La3IrO7 [Cmcm], (101) surface, ending in half a plane of O over O and O / r2SCAN / direction-averaged surface stress (tensile positive) 0.8 N/m
ZnBeO2 [I-42d], (102) surface, ending in O over Zn2Be2O2 / r2SCAN / direction-averaged surface stress (tensile positive) -0.6 N/m
Ca2PdZn2 [Immm], (001) surface, ending in Ca over PdZn2 / r2SCAN / direction-averaged surface stress (tensile positive) 0.7 N/m
Ba6TeSe2S3 [C2/m], (11-2) surface, ending in Ba over Ba4TeSe2S3 / r2SCAN+rVV10 / direction-averaged surface stress (tensile positive) 0.7 N/m